Formula & Space group & Case & Functional & Remark & A$_{iso}$(⁶⁹Ga) [MHz] & Dipolar hyperfine coupling T(⁶⁹Ga) (A∥ = A$_{iso}$ + 2T) [MHz] \\
\hline
InGaZnO4 & P2/m & Zn on Ga's site next to Zn on Ga's site, Ga and Zn ordered in rows, charge -1, spin 1/2, about Cs symmetry, nucleus: Ga with 5 O at 1.88 to 2.03 Å, 4.0 Å from the atom with the most spin, mean of 2 alike & DFT-HSE06 & the isotropic part lacks core polarization & -6.63 & 0.53 \\
wurtzite GaN & P63mc & Si on N's site, charge 0, spin 1/2, about C1 symmetry, nucleus: Ga with 3 N at 1.95 Å and 1 Si at 2.22 Å, 2.22 Å from the atom with the most spin & DD-PBE0 on HSE06 geometries & the isotropic part lacks core polarization & -58.3 & -1.97 \\